Within GGA-PBEsol, a substitutional vanadium impurity at the Ti site in Ti₂MoCo (space group No. 225) (substitution level 1/16) is found to have a substitution energy of 0.1 eV.
Re substituting for Hf in AlB2-type HfB2 (space group P6/mmm) (1 in 8) was studied in SCAN (remark: doubtful: it includes the strain energy of another functional's geometry), where its substitution energy equals 4.0 eV.
A substitutional O impurity at the N site (site 4 of 6) in Hf₃Ta₂NbN₆ (space group No. 156) (substitution level 1/24) was studied in SCAN+rVV10 (remark: doubtful: it includes the strain energy of another functional's geometry), where its substitution energy equals -1.0 eV.
A substitutional In impurity at the Cu site in Pt₇Cu (space group No. 225) (substitution level 1/4) was studied in MACE-MPA-0 (machine-learned potential), where its substitution energy equals -0.9 eV.
A substitutional P impurity at the Se site (site 4 of 4) in ZrSnSe₄ (space group No. 36) (substitution level 1/24) was studied in r²SCAN+D3(BJ) (remark: doubtful), where its substitution energy equals 1.3 eV.
Within PET-OMAD-S (machine-learned potential), a substitutional Nb impurity at the Ta site (site 2 of 3) in TiTa₅C₃ (space group No. 146) (substitution level 1/20) is found to have a substitution energy of 0.2 eV.
C substituting for S in zinc-blende CdS (space group F-43m) (1 in 16) was studied in GGA-PBEsol, where its substitution energy equals 6.4 eV.
Within LDA, Fe substituting for Ge in NaGaGeS4 (space group I-4) (1 in 4) (remark: doubtful: it includes the strain energy of another functional's geometry) is found to have a substitution energy of 1.3 eV.
Within HSE, a substitutional Ta impurity at the Mo site in D019 MoIr₃ (substitution level 1/6) (remark: doubtful: it includes the strain energy of another functional's geometry) is found to have a substitution energy of -1.8 eV.
Within GGA-PBEsol, a substitutional Mn impurity at the Nb site in NbPd₂Al₃ (space group No. 123) (substitution level 1/4) is found to have a substitution energy of 0.7 eV.
A substitutional Ge impurity at the Si site in ScZr₄TiSi₄ (space group No. 83) (substitution level 1/16) was studied in PET-OMat-S (machine-learned potential), where its substitution energy equals 0.2 eV.
A substitutional W impurity at the Cd site in Ag₂CdSiS₄ (space group No. 31) (substitution level 1/4) was studied in MACE-MPA-0+D3(BJ) (machine-learned potential), where its substitution energy equals 3.0 eV.
A substitutional Hf impurity at the Nb site in Nb₂PdAl₃ (space group No. 194) (substitution level 1/12) was studied in HSE (remark: doubtful: it includes the strain energy of another functional's geometry), where its substitution energy equals 0.0 eV.
A substitutional Au impurity at the Ni site (site 3 of 3) in PtNi₃O₆ (space group No. 146) (substitution level 1/12) was studied in r²SCAN, where its substitution energy equals 3.9 eV.
Within r²SCAN, Sn substituting for Ti in Ti3N (space group R-3c) (1 in 24) is found to have a substitution energy of 1.7 eV.
A substitutional Sn impurity at the Sb site in indium monoantimonide (InSb) (space group No. 156) (substitution level 1/18) was studied in BEEF-vdW (remark: doubtful), where its substitution energy equals 0.7 eV.
A substitutional W impurity at the Mo site in MoVSe₂Te₂ (space group No. 156) (substitution level 1/4) was studied in r²SCAN+rVV10, where its substitution energy equals 0.5 eV.
Within r²SCAN+rVV10, a substitutional Li impurity at the Cu site (next to 2 Ag and 10 Cu) in NiAg₂Cu₅ (space group No. 47) (substitution level 1/20) is found to have a substitution energy of -0.2 eV.
A substitutional N impurity at the C site (site 1 of 3) in Ta₄Nb₂C₃ (space group No. 156) (substitution level 1/12) was studied in r²SCAN, where its substitution energy equals -0.8 eV.
A substitutional Ca impurity at the Ba site in Ba₂Au₄Sn₃Sb (space group No. 21) (substitution level 1/6) was studied in PET-MAD-S 1.6 (machine-learned potential), where its substitution energy equals 0.9 eV.
Within r²SCAN, Mn substituting for Pd (site 2 of 3) in Pd3Au2Cu3 (space group Pmmm) (1 in 12) is found to have a substitution energy of -0.3 eV.
Nb substituting for Ni in Ni2In3 (space group P-3m1) (1 in 12) was studied in GGA-PBEsol (remark: doubtful), where its substitution energy equals 2.0 eV.
Bi substituting for Ge in Ti2PtNiGe2 (space group P-4m2) (1 in 8) was studied in GGA-PBEsol, where its substitution energy equals 1.7 eV.
Within HSE, I substituting for Te (site 2 of 3) in Cd3SeTe2 (space group P-4m2) (1 in 8) is found to have a substitution energy of 1.1 eV.
A substitutional P impurity at the Ni site in O1-nickel(IV) oxide (substitution level 1/9) was studied in HSE06+D3(BJ) (remark: doubtful: it includes the strain energy of another functional's geometry), where its substitution energy equals -4.6 eV.
Within LDA, a substitutional N impurity at the C site (next to 1 Si) in SnSi₄C₃Ge₂ (space group No. 156) (substitution level 1/9) (remark: doubtful: it includes the strain energy of another functional's geometry) is found to have a substitution energy of -0.9 eV.
Within r²SCAN, a substitutional Br impurity at the O site in Ba₂LaRuO₆ (space group No. 148) (substitution level 1/18) (remark: not the ground state) is found to have a substitution energy of 2.4 eV.
A substitutional Cl impurity at the B site in Pt₂B (space group No. 194) (substitution level 1/8) was studied in r²SCAN, where its substitution energy equals 3.5 eV.
A substitutional Cu impurity at the Ga site in LaRh₂GaGe (space group No. 107) (substitution level 1/5) was studied in GGA-PBEsol, where its substitution energy equals 1.4 eV.
Co substituting for Ga in wurtzite GaN (space group P63mc) (1 in 18) was studied in LDA (remark: doubtful: it includes the strain energy of another functional's geometry), where its substitution energy equals 3.4 eV.
A substitutional Ga impurity at the Zn site (site 2 of 2) in HgZnTe₂ (space group No. 3) (substitution level 1/6) was studied in r²SCAN+D3(BJ)-ATM (remark: doubtful), where its substitution energy equals 1.0 eV.
Within r²SCAN, a substitutional Ni impurity at the Ru site in La₄RuZn₂ (space group No. 12) (substitution level 1/4) is found to have a substitution energy of 0.5 eV.